Relaxed structures from a DFT study of CoCp2 adsorbed on bare MgO(100)

They can include metastable forms and reference structures, such as a clean host or a free molecule. Learned potentials proposed many of the starting structures, and made any amorphous part.

A slab (C10CoH10Mg48O48, net moment 1 μB), relaxed in r2SCAN+rVV10 with the first 32 atoms held:
117
Lattice="11.8655 0 0 0 11.8655 0 0 0 25" pbc="T T F"
O 1.464 1.476 5
O 4.431 1.476 5
O 7.397 1.476 5
O 10.364 1.476 5
Mg 2.948 2.96 5.04
Mg 5.915 2.96 5.04
Mg 8.881 2.96 5.04
Mg 11.847 2.96 5.04
O 1.464 4.442 5
O 4.431 4.442 5
O 7.397 4.442 5
O 10.364 4.442 5
Mg 2.948 5.926 5.04
Mg 5.915 5.926 5.04
Mg 8.881 5.926 5.04
Mg 11.847 5.926 5.04
O 1.464 7.408 5
O 4.431 7.408 5
O 7.397 7.408 5
O 10.364 7.408 5
Mg 2.948 8.892 5.04
Mg 5.915 8.892 5.04
Mg 8.881 8.892 5.04
Mg 11.847 8.892 5.04
O 1.464 10.375 5
O 4.431 10.375 5
O 7.397 10.375 5
O 10.364 10.375 5
Mg 2.948 11.859 5.04
Mg 5.915 11.859 5.04
Mg 8.881 11.859 5.04
Mg 11.847 11.859 5.04
Mg 1.463 1.472 7.123
Mg 4.429 1.475 7.12
Mg 7.398 1.476 7.12
Mg 10.367 1.472 7.124
O 2.949 2.961 7.12
O 5.914 2.959 7.122
O 8.881 2.959 7.122
O 11.846 2.961 7.122
Mg 1.464 4.442 7.12
Mg 4.431 4.443 7.119
Mg 7.398 4.442 7.121
Mg 10.364 4.442 7.12
O 2.948 5.925 7.121
O 5.914 5.926 7.122
O 8.881 5.925 7.122
O 11.847 5.925 7.122
Mg 1.464 7.411 7.12
Mg 4.429 7.41 7.12
Mg 7.397 7.409 7.12
Mg 10.365 7.41 7.12
O 2.952 8.888 7.117
O 5.915 8.892 7.121
O 8.878 8.89 7.119
O 11.843 8.887 7.117
Mg 1.463 10.377 7.117
Mg 4.428 10.375 7.12
Mg 7.397 10.375 7.119
Mg 10.367 10.377 7.122
O 2.953 11.862 7.117
O 5.915 11.859 7.122
O 8.879 11.859 7.121
O 11.843 11.862 7.122
O 1.468 1.483 9.238
O 4.431 1.476 9.248
O 7.397 1.476 9.244
Mg 2.948 2.959 9.195
Mg 5.914 2.959 9.2
Mg 8.881 2.958 9.201
Mg 11.848 2.957 9.198
O 1.465 4.444 9.245
O 4.431 4.443 9.244
O 7.397 4.442 9.244
O 10.364 4.443 9.245
Mg 2.948 5.927 9.199
Mg 5.914 5.926 9.2
Mg 8.881 5.926 9.2
Mg 11.847 5.927 9.2
O 1.464 7.407 9.245
O 4.43 7.409 9.246
O 7.397 7.409 9.243
O 10.364 7.409 9.249
Mg 2.941 8.899 9.203
Mg 5.912 8.892 9.199
Mg 8.881 8.892 9.194
Mg 11.853 8.9 9.204
O 1.469 10.371 9.184
O 4.433 10.375 9.245
O 7.396 10.375 9.244
O 10.355 10.371 9.235
Mg 11.857 11.847 9.235
Mg 2.941 11.852 9.203
Mg 5.913 11.858 9.199
Mg 8.882 11.856 9.196
O 10.362 1.476 9.253
H 11.262 0.319 11.999
C 0.208 11.475 12.07
H 2.012 0.91 12.237
H 11.021 9.511 12.207
C 0.083 10.065 12.223
C 1.584 11.783 12.24
C 1.398 9.492 12.327
C 2.324 10.554 12.344
H 1.622 8.44 12.418
H 3.396 10.469 12.448
Co 0.981 10.773 13.933
H 10.941 0.477 15.393
H 1.685 1.128 15.508
H 10.782 9.655 15.474
C 11.687 10.24 15.544
C 11.764 11.659 15.526
C 1.274 0.131 15.564
C 1.143 9.708 15.744
C 2.04 10.789 15.745
H 1.398 8.662 15.814
H 3.114 10.731 15.823

A slab (C10CoH10Mg48O48, net moment 1 μB), relaxed in r2SCAN+rVV10 with the first 32 atoms held:
117
Lattice="11.8655 0 0 0 11.8655 0 0 0 25" pbc="T T F"
O 1.464 1.476 5
O 4.431 1.476 5
O 7.397 1.476 5
O 10.364 1.476 5
Mg 2.948 2.96 5.04
Mg 5.915 2.96 5.04
Mg 8.881 2.96 5.04
Mg 11.847 2.96 5.04
O 1.464 4.442 5
O 4.431 4.442 5
O 7.397 4.442 5
O 10.364 4.442 5
Mg 2.948 5.926 5.04
Mg 5.915 5.926 5.04
Mg 8.881 5.926 5.04
Mg 11.847 5.926 5.04
O 1.464 7.408 5
O 4.431 7.408 5
O 7.397 7.408 5
O 10.364 7.408 5
Mg 2.948 8.892 5.04
Mg 5.915 8.892 5.04
Mg 8.881 8.892 5.04
Mg 11.847 8.892 5.04
O 1.464 10.375 5
O 4.431 10.375 5
O 7.397 10.375 5
O 10.364 10.375 5
Mg 2.948 11.859 5.04
Mg 5.915 11.859 5.04
Mg 8.881 11.859 5.04
Mg 11.847 11.859 5.04
Mg 1.464 1.476 7.119
Mg 4.431 1.476 7.119
Mg 7.398 1.476 7.119
Mg 10.364 1.477 7.121
O 2.946 2.957 7.12
O 5.916 2.957 7.119
O 8.881 2.96 7.122
O 11.847 2.96 7.122
Mg 1.468 4.446 7.123
Mg 4.431 4.447 7.123
Mg 7.394 4.446 7.122
Mg 10.364 4.443 7.12
O 2.944 5.923 7.122
O 5.919 5.923 7.121
O 8.882 5.925 7.121
O 11.846 5.925 7.121
Mg 1.468 7.407 7.122
Mg 4.431 7.405 7.118
Mg 7.395 7.407 7.122
Mg 10.364 7.409 7.12
O 2.944 8.896 7.116
O 5.918 8.896 7.116
O 8.882 8.893 7.121
O 11.846 8.893 7.121
Mg 1.465 10.374 7.119
Mg 4.431 10.373 7.119
Mg 7.397 10.374 7.12
Mg 10.364 10.375 7.12
O 2.948 11.859 7.122
O 5.914 11.859 7.122
O 8.881 11.858 7.122
O 11.847 11.858 7.122
O 1.465 1.476 9.244
O 4.431 1.475 9.246
O 7.397 1.476 9.243
O 10.364 1.476 9.244
Mg 2.948 2.96 9.193
Mg 5.915 2.96 9.192
Mg 8.88 2.96 9.201
Mg 11.847 2.96 9.2
O 4.432 4.432 9.229
O 10.364 4.443 9.245
Mg 2.956 5.934 9.231
Mg 5.907 5.934 9.226
Mg 8.879 5.927 9.197
Mg 11.848 5.927 9.197
O 1.459 7.412 9.24
O 4.432 7.415 9.191
O 7.402 7.411 9.241
O 10.364 7.409 9.244
Mg 2.952 8.885 9.196
Mg 5.91 8.885 9.197
Mg 8.88 8.892 9.198
Mg 11.848 8.892 9.198
O 1.465 10.375 9.246
O 4.431 10.375 9.247
O 7.397 10.375 9.246
O 10.364 10.376 9.243
Mg 2.948 11.857 9.2
Mg 5.914 11.857 9.199
Mg 8.88 11.858 9.2
Mg 11.847 11.858 9.2
O 1.463 4.442 9.251
O 7.398 4.442 9.251
H 4.526 4.412 12.132
H 2.241 5.842 12.126
C 3.243 6.245 12.147
C 4.457 5.487 12.191
H 6.612 6.12 12.242
C 5.567 6.392 12.214
C 3.6 7.603 12.307
C 5.035 7.695 12.345
H 2.915 8.436 12.379
H 5.602 8.609 12.449
Co 4.343 6.562 13.936
H 4.42 4.171 15.399
C 4.363 5.244 15.508
H 2.153 5.622 15.529
C 3.157 6.007 15.601
H 6.52 5.837 15.656
C 5.481 6.123 15.667
C 3.532 7.364 15.67
C 4.973 7.436 15.715
H 2.863 8.211 15.693
H 5.553 8.344 15.776

A slab (C10CoH10Mg48O48, net moment 1 μB), relaxed in r2SCAN+rVV10 with the first 32 atoms held:
117
Lattice="11.8655 0 0 0 11.8655 0 0 0 25" pbc="T T F"
O 1.464 1.476 5
O 4.431 1.476 5
O 7.397 1.476 5
O 10.364 1.476 5
Mg 2.948 2.96 5.04
Mg 5.915 2.96 5.04
Mg 8.881 2.96 5.04
Mg 11.847 2.96 5.04
O 1.464 4.442 5
O 4.431 4.442 5
O 7.397 4.442 5
O 10.364 4.442 5
Mg 2.948 5.926 5.04
Mg 5.915 5.926 5.04
Mg 8.881 5.926 5.04
Mg 11.847 5.926 5.04
O 1.464 7.408 5
O 4.431 7.408 5
O 7.397 7.408 5
O 10.364 7.408 5
Mg 2.948 8.892 5.04
Mg 5.915 8.892 5.04
Mg 8.881 8.892 5.04
Mg 11.847 8.892 5.04
O 1.464 10.375 5
O 4.431 10.375 5
O 7.397 10.375 5
O 10.364 10.375 5
Mg 2.948 11.859 5.04
Mg 5.915 11.859 5.04
Mg 8.881 11.859 5.04
Mg 11.847 11.859 5.04
Mg 1.461 1.472 7.124
Mg 4.431 1.476 7.12
Mg 7.399 1.474 7.12
Mg 10.365 1.472 7.123
O 2.947 2.959 7.122
O 5.914 2.959 7.122
O 8.879 2.961 7.12
O 11.848 2.961 7.121
Mg 1.464 4.442 7.12
Mg 4.431 4.442 7.121
Mg 7.397 4.443 7.12
Mg 10.364 4.443 7.12
O 2.948 5.926 7.122
O 5.914 5.926 7.122
O 8.881 5.925 7.122
O 11.847 5.925 7.122
Mg 1.463 7.41 7.12
Mg 4.431 7.409 7.119
Mg 7.399 7.41 7.12
Mg 10.364 7.411 7.12
O 2.95 8.891 7.12
O 5.914 8.892 7.121
O 8.876 8.887 7.117
O 11.851 8.887 7.117
Mg 1.461 10.377 7.122
Mg 4.431 10.375 7.119
Mg 7.4 10.375 7.12
Mg 10.365 10.377 7.117
O 2.949 11.859 7.121
O 5.914 11.859 7.122
O 8.876 11.862 7.117
O 11.851 11.862 7.122
O 4.431 1.476 9.244
O 7.398 1.476 9.249
O 10.36 1.484 9.236
Mg 2.947 2.959 9.201
Mg 5.914 2.959 9.2
Mg 8.881 2.959 9.194
Mg 11.845 2.958 9.196
O 1.464 4.443 9.244
O 4.431 4.443 9.244
O 7.397 4.443 9.244
O 10.363 4.444 9.245
Mg 2.947 5.926 9.2
Mg 5.915 5.926 9.2
Mg 8.881 5.927 9.199
Mg 11.847 5.927 9.2
O 1.464 7.409 9.248
O 4.431 7.409 9.243
O 7.398 7.409 9.246
O 10.364 7.407 9.247
Mg 2.948 8.892 9.195
Mg 5.916 8.892 9.198
Mg 8.887 8.9 9.203
Mg 11.841 8.899 9.201
O 1.472 10.371 9.238
O 4.432 10.375 9.245
O 7.395 10.375 9.244
O 10.361 10.37 9.184
Mg 11.836 11.848 9.234
Mg 2.946 11.857 9.197
Mg 5.915 11.858 9.199
Mg 8.888 11.851 9.206
O 1.465 1.477 9.253
H 0.35 0.521 12.004
C 11.465 11.611 12.075
H 9.555 0.898 12.202
H 0.806 9.746 12.242
C 11.703 10.224 12.24
C 10.058 11.808 12.224
C 9.418 10.528 12.317
C 10.434 9.552 12.358
H 8.356 10.356 12.404
H 10.297 8.486 12.467
Co 10.716 10.883 13.935
H 0.585 0.771 15.396
C 11.692 0.016 15.527
C 10.283 0.229 15.535
H 9.79 1.186 15.454
H 0.984 9.978 15.536
C 0.031 10.484 15.58
C 10.617 9.839 15.745
C 9.626 10.835 15.744
H 10.456 8.775 15.826
H 8.561 10.681 15.81

A slab (C10CoH10Mg48O48, net moment 1 μB), relaxed in r2SCAN+rVV10 with the first 32 atoms held:
117
Lattice="11.8655 0 0 0 11.8655 0 0 0 25" pbc="T T F"
O 1.464 1.476 5
O 4.431 1.476 5
O 7.397 1.476 5
O 10.364 1.476 5
Mg 2.948 2.96 5.04
Mg 5.915 2.96 5.04
Mg 8.881 2.96 5.04
Mg 11.847 2.96 5.04
O 1.464 4.442 5
O 4.431 4.442 5
O 7.397 4.442 5
O 10.364 4.442 5
Mg 2.948 5.926 5.04
Mg 5.915 5.926 5.04
Mg 8.881 5.926 5.04
Mg 11.847 5.926 5.04
O 1.464 7.408 5
O 4.431 7.408 5
O 7.397 7.408 5
O 10.364 7.408 5
Mg 2.948 8.892 5.04
Mg 5.915 8.892 5.04
Mg 8.881 8.892 5.04
Mg 11.847 8.892 5.04
O 1.464 10.375 5
O 4.431 10.375 5
O 7.397 10.375 5
O 10.364 10.375 5
Mg 2.948 11.859 5.04
Mg 5.915 11.859 5.04
Mg 8.881 11.859 5.04
Mg 11.847 11.859 5.04
Mg 1.468 1.479 7.122
Mg 4.431 1.481 7.123
Mg 7.394 1.48 7.122
Mg 10.364 1.476 7.12
O 2.944 2.957 7.121
O 5.919 2.957 7.122
O 8.882 2.959 7.121
O 11.846 2.959 7.122
Mg 1.468 4.441 7.122
Mg 4.431 4.439 7.118
Mg 7.395 4.441 7.122
Mg 10.364 4.443 7.12
O 2.944 5.93 7.116
O 5.918 5.93 7.116
O 8.882 5.927 7.12
O 11.846 5.926 7.121
Mg 1.465 7.407 7.12
Mg 4.431 7.407 7.119
Mg 7.397 7.407 7.12
Mg 10.364 7.408 7.12
O 2.948 8.892 7.122
O 5.914 8.892 7.122
O 8.881 8.892 7.122
O 11.847 8.892 7.122
Mg 1.465 10.375 7.119
Mg 4.431 10.375 7.119
Mg 7.398 10.375 7.119
Mg 10.364 10.376 7.121
O 2.946 11.856 7.12
O 5.916 11.856 7.12
O 8.881 11.859 7.122
O 11.847 11.859 7.122
O 4.431 1.466 9.23
O 10.364 1.476 9.244
Mg 2.956 2.967 9.226
Mg 5.907 2.968 9.231
Mg 8.88 2.961 9.195
Mg 11.849 2.96 9.198
O 1.461 4.445 9.243
O 4.43 4.449 9.191
O 7.404 4.446 9.239
O 10.364 4.443 9.244
Mg 2.952 5.919 9.196
Mg 5.91 5.918 9.197
Mg 8.88 5.925 9.198
Mg 11.848 5.925 9.199
O 1.466 7.409 9.246
O 4.431 7.409 9.247
O 7.397 7.409 9.247
O 10.364 7.409 9.244
Mg 2.948 8.89 9.2
Mg 5.914 8.89 9.2
Mg 8.88 8.892 9.2
Mg 11.848 8.892 9.2
O 1.465 10.375 9.243
O 4.431 10.374 9.246
O 7.398 10.375 9.244
O 10.364 10.375 9.244
Mg 2.948 11.86 9.194
Mg 5.915 11.86 9.192
Mg 8.88 11.859 9.2
Mg 11.848 11.859 9.2
O 1.464 1.476 9.251
O 7.399 1.476 9.251
H 4.605 1.448 12.141
H 6.748 3.085 12.105
C 5.713 3.392 12.137
C 4.576 2.525 12.195
C 3.386 3.323 12.227
H 2.372 2.954 12.268
C 3.795 4.67 12.347
C 5.232 4.712 12.298
H 5.836 5.606 12.36
H 3.146 5.527 12.454
Co 4.613 3.613 13.936
H 4.747 1.231 15.41
C 4.721 2.306 15.513
H 6.894 2.856 15.502
C 5.863 3.162 15.586
H 2.525 2.729 15.688
C 3.539 3.096 15.684
C 3.943 4.444 15.72
C 5.385 4.485 15.654
H 5.986 5.381 15.663
H 3.297 5.306 15.786

A slab (C10CoH10Mg48O48, net moment 1 μB), relaxed in r2SCAN+rVV10 with the first 32 atoms held:
117
Lattice="11.8655 0 0 0 11.8655 0 0 0 25" pbc="T T F"
O 1.464 1.476 5
O 4.431 1.476 5
O 7.397 1.476 5
O 10.364 1.476 5
Mg 2.948 2.96 5.04
Mg 5.915 2.96 5.04
Mg 8.881 2.96 5.04
Mg 11.847 2.96 5.04
O 1.464 4.442 5
O 4.431 4.442 5
O 7.397 4.442 5
O 10.364 4.442 5
Mg 2.948 5.926 5.04
Mg 5.915 5.926 5.04
Mg 8.881 5.926 5.04
Mg 11.847 5.926 5.04
O 1.464 7.408 5
O 4.431 7.408 5
O 7.397 7.408 5
O 10.364 7.408 5
Mg 2.948 8.892 5.04
Mg 5.915 8.892 5.04
Mg 8.881 8.892 5.04
Mg 11.847 8.892 5.04
O 1.464 10.375 5
O 4.431 10.375 5
O 7.397 10.375 5
O 10.364 10.375 5
Mg 2.948 11.859 5.04
Mg 5.915 11.859 5.04
Mg 8.881 11.859 5.04
Mg 11.847 11.859 5.04
Mg 1.464 1.477 7.121
Mg 4.431 1.476 7.121
Mg 7.398 1.476 7.121
Mg 10.364 1.476 7.121
O 2.949 2.959 7.121
O 5.915 2.959 7.121
O 8.88 2.959 7.121
O 11.847 2.959 7.121
Mg 1.464 4.442 7.121
Mg 4.431 4.441 7.12
Mg 7.398 4.442 7.121
Mg 10.364 4.442 7.121
O 2.947 5.925 7.12
O 5.915 5.924 7.12
O 8.881 5.925 7.121
O 11.847 5.926 7.122
Mg 1.464 7.408 7.12
Mg 4.431 7.408 7.119
Mg 7.399 7.409 7.12
Mg 10.364 7.409 7.122
O 2.947 8.893 7.119
O 5.915 8.893 7.12
O 8.881 8.891 7.121
O 11.847 8.892 7.121
Mg 1.464 10.376 7.12
Mg 4.431 10.376 7.119
Mg 7.398 10.376 7.121
Mg 10.363 10.375 7.121
O 2.948 11.858 7.121
O 5.913 11.858 7.121
O 8.881 11.859 7.12
O 11.847 11.858 7.121
O 1.464 1.476 9.241
O 4.431 1.476 9.242
O 7.398 1.476 9.241
O 10.364 1.476 9.241
Mg 2.946 2.959 9.205
Mg 5.916 2.957 9.2
Mg 8.881 2.958 9.202
Mg 11.848 2.96 9.203
O 1.465 4.443 9.236
O 4.434 4.441 9.242
O 7.397 4.443 9.243
O 10.364 4.442 9.241
Mg 2.947 5.924 9.199
Mg 5.913 5.927 9.198
Mg 8.883 5.924 9.2
Mg 11.847 5.923 9.204
O 1.465 7.411 9.245
O 4.431 7.409 9.227
O 7.399 7.406 9.242
O 10.364 7.409 9.242
Mg 2.949 8.891 9.194
Mg 5.916 8.893 9.199
Mg 8.881 8.894 9.205
Mg 11.845 8.893 9.201
O 1.466 10.374 9.243
O 4.429 10.375 9.245
O 7.397 10.375 9.235
O 10.364 10.376 9.241
Mg 2.946 11.86 9.201
Mg 5.917 11.859 9.204
Mg 8.88 11.858 9.203
Mg 11.846 11.859 9.202
H 4.171 5.166 11.582
H 2.313 7.146 11.614
H 6.674 7.669 11.582
H 4.693 9.527 11.614
C 3.733 5.626 12.458
C 2.774 6.684 12.479
C 6.213 8.107 12.458
C 5.155 9.066 12.479
Co 4.468 7.372 13.427
C 4.091 5.374 13.803
C 2.435 6.973 13.844
C 6.465 7.748 13.803
C 4.867 9.405 13.844
H 4.837 4.669 14.138
H 7.17 7.002 14.138
H 1.725 7.715 14.173
H 4.124 10.114 14.175
C 3.266 6.187 14.66
C 5.653 8.573 14.661
H 3.306 6.204 15.739
H 5.636 8.533 15.739

A slab (C10CoH10Mg48O48, net moment 1 μB), relaxed in r2SCAN+rVV10 with the first 32 atoms held:
117
Lattice="11.8655 0 0 0 11.8655 0 0 0 25" pbc="T T F"
O 1.464 1.476 5
O 4.431 1.476 5
O 7.397 1.476 5
O 10.364 1.476 5
Mg 2.948 2.96 5.04
Mg 5.915 2.96 5.04
Mg 8.881 2.96 5.04
Mg 11.847 2.96 5.04
O 1.464 4.442 5
O 4.431 4.442 5
O 7.397 4.442 5
O 10.364 4.442 5
Mg 2.948 5.926 5.04
Mg 5.915 5.926 5.04
Mg 8.881 5.926 5.04
Mg 11.847 5.926 5.04
O 1.464 7.408 5
O 4.431 7.408 5
O 7.397 7.408 5
O 10.364 7.408 5
Mg 2.948 8.892 5.04
Mg 5.915 8.892 5.04
Mg 8.881 8.892 5.04
Mg 11.847 8.892 5.04
O 1.464 10.375 5
O 4.431 10.375 5
O 7.397 10.375 5
O 10.364 10.375 5
Mg 2.948 11.859 5.04
Mg 5.915 11.859 5.04
Mg 8.881 11.859 5.04
Mg 11.847 11.859 5.04
Mg 1.464 1.48 7.123
Mg 4.429 1.478 7.121
Mg 7.398 1.476 7.12
Mg 10.367 1.48 7.124
O 2.953 2.956 7.119
O 5.915 2.959 7.121
O 8.879 2.958 7.121
O 11.843 2.956 7.122
Mg 1.464 4.44 7.118
Mg 4.429 4.442 7.121
Mg 7.397 4.442 7.12
Mg 10.367 4.44 7.122
O 2.952 5.93 7.117
O 5.915 5.926 7.121
O 8.879 5.927 7.12
O 11.843 5.93 7.117
Mg 1.465 7.406 7.12
Mg 4.43 7.407 7.12
Mg 7.397 7.409 7.12
Mg 10.365 7.407 7.12
O 2.948 8.892 7.122
O 5.914 8.892 7.122
O 8.881 8.892 7.122
O 11.847 8.892 7.122
Mg 1.464 10.375 7.119
Mg 4.431 10.375 7.119
Mg 7.398 10.376 7.121
Mg 10.364 10.376 7.12
O 2.949 11.856 7.119
O 5.914 11.859 7.122
O 8.881 11.859 7.122
O 11.846 11.856 7.121
O 1.468 1.467 9.233
O 4.431 1.476 9.249
O 7.397 1.476 9.244
Mg 2.941 2.967 9.213
Mg 5.913 2.96 9.198
Mg 8.882 2.961 9.197
Mg 11.857 2.969 9.233
O 1.467 4.448 9.187
O 4.435 4.444 9.242
O 7.397 4.443 9.245
O 10.357 4.446 9.238
Mg 2.943 5.918 9.201
Mg 5.913 5.925 9.198
Mg 8.881 5.925 9.196
Mg 11.852 5.918 9.199
O 1.465 7.409 9.248
O 4.431 7.409 9.246
O 7.397 7.409 9.243
O 10.364 7.408 9.247
Mg 2.948 8.89 9.199
Mg 5.914 8.892 9.2
Mg 8.881 8.892 9.2
Mg 11.847 8.89 9.2
O 1.465 10.373 9.245
O 4.431 10.375 9.243
O 7.397 10.375 9.244
O 10.364 10.375 9.244
Mg 2.948 11.859 9.193
Mg 5.914 11.859 9.2
Mg 8.881 11.859 9.2
Mg 11.848 11.86 9.195
O 10.363 1.475 9.253
H 11.404 2.433 12.009
C 0.354 3.138 12.086
H 2.156 1.811 12.178
C 1.746 2.809 12.215
C 0.243 4.536 12.244
C 2.5 4.019 12.3
H 11.189 5.102 12.255
H 3.573 4.097 12.382
C 1.57 5.081 12.386
H 1.804 6.128 12.51
Co 1.178 3.769 13.937
H 1.951 1.524 15.424
H 11.192 2.132 15.383
C 1.534 2.515 15.52
C 0.136 2.832 15.519
C 0.027 4.232 15.608
H 10.98 4.807 15.578
C 2.279 3.712 15.75
C 1.357 4.778 15.741
H 3.352 3.792 15.813
H 1.595 5.827 15.829

A slab (C10CoH10Mg48O48, net moment 1 μB), relaxed in r2SCAN+rVV10 with the first 32 atoms held:
117
Lattice="11.8655 0 0 0 11.8655 0 0 0 25" pbc="T T F"
O 1.464 1.476 5
O 4.431 1.476 5
O 7.397 1.476 5
O 10.364 1.476 5
Mg 2.948 2.96 5.04
Mg 5.915 2.96 5.04
Mg 8.881 2.96 5.04
Mg 11.847 2.96 5.04
O 1.464 4.442 5
O 4.431 4.442 5
O 7.397 4.442 5
O 10.364 4.442 5
Mg 2.948 5.926 5.04
Mg 5.915 5.926 5.04
Mg 8.881 5.926 5.04
Mg 11.847 5.926 5.04
O 1.464 7.408 5
O 4.431 7.408 5
O 7.397 7.408 5
O 10.364 7.408 5
Mg 2.948 8.892 5.04
Mg 5.915 8.892 5.04
Mg 8.881 8.892 5.04
Mg 11.847 8.892 5.04
O 1.464 10.375 5
O 4.431 10.375 5
O 7.397 10.375 5
O 10.364 10.375 5
Mg 2.948 11.859 5.04
Mg 5.915 11.859 5.04
Mg 8.881 11.859 5.04
Mg 11.847 11.859 5.04
Mg 1.461 1.48 7.123
Mg 4.431 1.476 7.12
Mg 7.4 1.479 7.122
Mg 10.364 1.481 7.123
O 2.949 2.959 7.121
O 5.913 2.959 7.121
O 8.876 2.957 7.12
O 11.851 2.957 7.122
Mg 1.461 4.44 7.122
Mg 4.431 4.443 7.119
Mg 7.4 4.441 7.121
Mg 10.364 4.439 7.118
O 2.949 5.926 7.12
O 5.913 5.926 7.121
O 8.877 5.93 7.116
O 11.85 5.93 7.117
Mg 1.464 7.407 7.12
Mg 4.431 7.408 7.12
Mg 7.398 7.407 7.12
Mg 10.364 7.406 7.12
O 2.948 8.892 7.122
O 5.914 8.892 7.122
O 8.881 8.892 7.122
O 11.847 8.892 7.122
Mg 1.465 10.375 7.119
Mg 4.431 10.376 7.12
Mg 7.397 10.375 7.119
Mg 10.364 10.375 7.119
O 2.948 11.859 7.122
O 5.914 11.859 7.122
O 8.879 11.856 7.119
O 11.848 11.856 7.12
O 4.431 1.476 9.244
O 10.362 1.466 9.23
Mg 2.947 2.961 9.196
Mg 5.915 2.96 9.197
Mg 8.888 2.967 9.223
Mg 11.838 2.968 9.233
O 1.471 4.446 9.24
O 4.431 4.443 9.244
O 7.393 4.444 9.242
O 10.362 4.448 9.191
Mg 2.947 5.925 9.197
Mg 5.915 5.925 9.199
Mg 8.884 5.918 9.197
Mg 11.842 5.918 9.196
O 1.464 7.409 9.247
O 4.431 7.409 9.243
O 7.398 7.409 9.246
O 10.364 7.409 9.248
Mg 2.948 8.892 9.2
Mg 5.914 8.892 9.2
Mg 8.881 8.89 9.199
Mg 11.847 8.89 9.2
O 1.464 10.375 9.244
O 4.431 10.375 9.244
O 7.397 10.375 9.243
O 10.364 10.374 9.246
Mg 2.948 11.859 9.2
Mg 5.915 11.859 9.2
Mg 8.88 11.859 9.192
Mg 11.847 11.86 9.194
O 1.466 1.475 9.252
O 7.397 1.476 9.25
H 0.688 2.774 12.079
C 11.576 3.232 12.121
H 10.195 1.471 12.155
C 10.323 2.541 12.203
C 9.266 3.505 12.248
H 8.209 3.291 12.302
C 11.297 4.609 12.278
H 0.163 5.403 12.326
C 9.87 4.778 12.354
H 9.357 5.723 12.463
Co 10.543 3.622 13.935
H 10.44 1.246 15.422
C 10.529 2.318 15.52
H 0.882 2.636 15.479
C 11.756 3.049 15.574
C 11.419 4.416 15.637
H 0.245 5.245 15.634
H 8.392 2.971 15.717
C 9.439 3.23 15.698
C 9.983 4.527 15.724
H 9.429 5.451 15.791
